With r2SCAN, we obtain for Ge5Si3 in P3m1 (+1.5% biaxial strain in the (0001) plane) an energy relative to the unstrained cell of 6.092 meV/atom and a mean in-plane stress, positive in tension of 2.918 GPa.
Calculations on TiWN in P31m (+2.4% biaxial strain in the (0001) plane) with PET-MAD-S 1.6 (machine-learned potential) yield an energy relative to the unstrained cell of 15.18 meV/atom and a mean in-plane stress, positive in tension of 8.837 GPa.
Calculations on Zr5FeSn3 in P6_3/mcm with PBE yield a largest spin moment on one atom of 0.000 μB.
With MACE-MPA-0 (machine-learned potential), we obtain for MnGa4 in Im-3m (+2.4% biaxial strain in the (001) plane) an energy relative to the unstrained cell of 8.407 meV/atom and a mean in-plane stress, positive in tension of 3.022 GPa.
Calculations on Ge2Ga2Te5 in P-3m1 (-1.2% biaxial strain in the (0001) plane) with rVV10 yield a mean in-plane stress, positive in tension of -0.907 GPa.
With PBE, we obtain for ZrTi3O8 in P-4m2 (-2.4% biaxial strain in the (110) plane) a volume of 12 Å³ per atom.
With PBEsol, we obtain for In6GaAlAs8 in Pm a volume of 27 Å³ per atom.
With GFN1-xTB (tight binding), we obtain for zinc-blende SiGe a volume of 23 Å³ per atom.
Calculations on InGa2AlAs4 in Cm (+0.75% uniaxial strain along [001]) with LDA yield a lattice constant a of 13.39 Å, a lattice constant b of 4.037 Å, a lattice constant c of 7.071 Å, a density of 5.124 g/cm³, a mean distance to the nearest neighbour of 2.450 Å and a shortest distance from As to its first shell of neighbours of 2.414 Å.
Calculations on HfZrSi2O8 in I-4m2 (-4.5% biaxial strain in the (110) plane) with r2SCAN yield a hole mass (harmonic mean over directions) of 2.721 m_e.
With r²SCAN+D3(BJ)-ATM, we obtain for Hf3Zr2S3Se7 in P3m1 a calculated smallest direct gap of 1.324 eV.
With MACE-MPA-0 (machine-learned potential), we obtain for VS2 in Pa-3 a formation energy of -0.7 eV per atom.
Calculations on TaNbC2 in P-6 with PBEsol yield a density of states within about 0.4 eV of the Fermi level of 0.563 states/eV per atom.
Calculations on Mn6AuZnN2 in P4/mmm with SevenNet-0 (machine-learned potential) (remark: without LO-TO splitting) yield a highest zone-center phonon of 544 cm⁻¹.
Calculations on YSi2NbO8 in I-4m2 with HSE06@PBE yield a calculated smallest direct gap of 5.003 eV.
With MS2, we obtain for Ga3PAsSb in P3m1 (remark: doubtful: it includes the strain energy of another functional's geometry) a formation energy of -0.2 eV per atom.